rev-vdW-DF2 run on ordered Cd₀.₄Zn₀.₆S (No. 160), (112̄0) surface plane, 4.0 Å thin film finished: valence band maximum below the vacuum level = 6.29 eV
GGA-PBE run on CsK3Cl4 (R-3m), (11-20) surface, 11.6 Å film finished: valence band maximum below the vacuum level = 5.65 eV
r2SCAN+D3(BJ) run on MgAl2H8 (P-3m1), sheet, 1 layer finished: valence band maximum below the vacuum level = 8.19 eV
LDA run on Sb2 Se2 Te1 (No. 160), sheet, 1L nanosheet (remark: doubtful) finished: valence band maximum below the vacuum level = 5.78 eV
HSE06@PBE run on IrSbTe (Pca21), (100) surface, 12.8 Å film finished: valence band maximum below the vacuum level = 5.13 eV
HSE06@PBE run on CdI2-type HfS₂, sheet, 4 monolayers finished: valence band maximum below the vacuum level = 6.85 eV
GGA-PBE run on ordered RbCl₀.₅Br₀.₅ (No. 123), (110) surface plane, 11.6 Å thin film finished: valence band maximum below the vacuum level = 5.37 eV
GGA-PBEsol run on ordered AlP₀.₂As₀.₈ (No. 8), (010) surface plane, 6.0 Å thin film finished: valence band maximum below the vacuum level = 5.43 eV
r²SCAN run on Ag1 Br1 Ga1 N1 (No. 160), (112̄0) surface plane, 8.3 Å thin film finished: valence band maximum below the vacuum level = 6.35 eV
optB86b-vdW run on Re1 S4 Ta1 (No. 6), sheet, 3 monolayers (remark: doubtful) finished: valence band maximum below the vacuum level = 5.41 eV
GGA-PBE run on C3 Ge2 Si5 (No. 5), (100) surface plane, 11.4 Å thin film (remark: doubtful: the cells may differ in a second way, such as a distortion that only some of them made, so their differences needn't come from the stated change) finished: valence band maximum below the vacuum level = 4.53 eV
r²SCAN run on Al1 Ga2 P3, (010) film, ~12 Å thick ({110} of the parent cubic lattice), outermost P replaced by N finished: valence band maximum below the vacuum level = 5.08 eV